Q: What does r²SCAN+rVV10 give for the band of the O-H stretch of hydrogen-bonded OH bonded to Si (one mode per cell) at the reacting site before the step O-HfCl3* + H2S → O-HfCl2(SH)* + HCl (earlier: HfCl4 binds at O-H and loses Cl as HCl) on α-cristobalite SiO2(101) with 4.9 single silanols per nm² (1.6 nm² cell) (remark: such values missed their lab check in r2SCAN+rVV10; rough for a hydrogen-bonded group)?
A: The fundamental frequency in the Morse oscillator model is 3417 cm-1.